First-principles data

rVV10 predicts that Nb2CSe2 (space group P-3m1, #164) has a mean atomic volume of 17.8 Å^3/atom.
PBEsol gives NaPrRuH6 (space group P4/nmm, #129) a magnetic moment of 0.22 μB/atom.
WC gives ScInN2 (space group P3m1, #156) (uniaxial [0001] strain of -1.2%) a CBM effective mass of 0.19 m0.
WC gives CaTe2O5 (space group C2/c, #15) (remark: doubtful: it includes the strain energy of another functional's geometry) an E_f of -1.68 eV per atom.
PBEsol gives NaCuIn2Se4 (space group C2, #5) a mean atomic volume of 26.9 Å^3/atom.
LDA predicts that MgAuSb (space group P6_3mc, #186) (remark: doubtful: it includes the strain energy of another functional's geometry) has an E_f of -0.39 eV per atom.
r2SCAN gives FeSbO4 (space group I41md) (no spin) (remark: doubtful) a computed bandgap energy of 0.00 eV.
SevenNet-l3i5 (machine-learned potential) predicts that LaO2 (space group I41/amd) has an E_f of -2.51 eV per atom.
r2SCAN gives Sn4PbTe5 (space group I4/mmm, #139) a mean atomic volume of 32.8 Å^3/atom.
r2SCAN predicts that Mg2Cd2SSe2Te (space group Amm2, #38) has a hole effective mass mh* harmonically averaged over directions of 0.411 m0.
SevenNet-0 (machine-learned potential) predicts that NaIrF6 (space group R-3m, #166) has an E_f of -1.81 eV per atom.
revM06 predicts that Mg2SbN3 (space group C2/c, #15) has a mean atomic volume of 12.5 Å^3/atom.
PBEsol predicts that Dy2Pt5Si2 (space group P4/mmm, #123) has a magnetic moment of 1.07 μB/atom.
HSE06 gives BaGd2Se3 (space group P-3m1, #164) (remark: not the ground state) a DOS within ~0.2 eV of EF of 0.338 states/eV per atom, a spin polarisation in the vicinity of the Fermi level of 11.43 % and a maximum atom-resolved spin moment of 6.960 μB.
optB86b-vdW gives Ta3RhFe2Al3 (space group P-62m, #189) (remark: doubtful: it includes the strain energy of another functional's geometry) an E_f of -0.40 eV per atom.
r²SCAN+D3(BJ) predicts that NbS2 (space group C2/m, #12) (remark: doubtful: the cell's symmetry or starting geometry may have kept it from a lower structure) has an E_f of -1.24 eV per atom. Measurements on NbS2 (phase not stated) find a formation enthalpy of -356 kJ/mol (298.15 K).